According to RPBE, Mg adatom at a close-packed Ni(100) step (remark: the same calculation in r2SCAN+rVV10 missed its lab check on metal adatoms) has an adatom binding energy at the foot of the step, relative to the free atom (negative if bound) of -2.402 eV.
At the RPBE level, a single Co adatom at a B step (with a triangular microfacet) of Os(0001) (remark: the same calculation in r2SCAN+rVV10 missed its lab check on metal adatoms) shows an adatom binding energy at the foot of the step, relative to the free atom (negative if bound) of -4.122 eV.
According to r²SCAN+rVV10, a single W adatom at a B step (with a triangular microfacet) of Ir(111) (remark: this method missed its lab check on metal adatoms; the adatom is metastable, as it's lower once it enters or rearranges the surface; the program warned about an electronic state) has an adatom binding energy at the foot of the step, relative to the free atom (negative if bound) of -7.849 eV.
According to r²SCAN+rVV10, a single Ag adatom at a square-microfacet (A-type) step on the Ru(0001) surface (remark: this method missed its lab check on metal adatoms; the slab's magnetism may be an artefact) has an adatom binding energy at the foot of the step, relative to the free atom (negative if bound) of -3.593 eV.